r2SCAN0 run on NaLaNiWO6 (P21/m) finished: calculated widest gap near the Fermi level = 5.332 eV, calculated gap between filled and empty levels = 5.332 eV, largest spin moment on one atom = 1.786 μB
PBE0 run on hexagonal tungsten trioxide (P63/mcm) finished: calculated widest gap near the Fermi level = 3.216 eV, calculated gap between filled and empty levels = 3.216 eV [expt.: WO3 (phase not stated): band gap 2.8 eV (orthorhombic)]